perovskite SrZrO₃:Zn,La (1 Zn_Zr + 2 La_Sr per 8 f.u.), lowest arrangement found, stress-free, space group P1, pseudocubic axes a ≤ b ≤ c | r²SCAN+rVV10 (remark: not checked against measurements; includes local shifts around the defects) | mean Zr polar displacement along the a axis 0.002 angstrom | average b-axis polar displacement of zirconium atoms 0.010 angstrom | polar displacement parallel to c averaged over zirconium sites 0.010 angstrom
perovskite BaZrO₃ supercell of 8 formula units with 2 Zr replaced by Ga and 1 O removed, lowest arrangement found, stress-free, space group Amm2, pseudocubic axes a ≤ b ≤ c | DFT-PBEsol (remark: not checked against measurements; includes local shifts around the defects) | mean Zr polar displacement along the a axis 0.004 angstrom | average b-axis polar displacement of zirconium atoms 0.004 angstrom | polar displacement parallel to c averaged over zirconium sites 0.000 angstrom | polarization estimated from nominal ionic charges 0.5 μC/cm²